barium lead sulfide (BaPb2S3) (space group P-3m1) by GLLB-SC → mean electron mass 0.30 electron masses
In2SnTe2S3 (space group P1) by HSE06 hybrid DFT → mean electron mass 0.26 electron masses
Cu2Al2Te3Se (space group C2) by DFT-LDA → mean electron mass 0.12 electron masses
SrCaWMoO8 (space group I-4) by r2SCAN meta-GGA (remark: doubtful) → mean electron mass 3.09 electron masses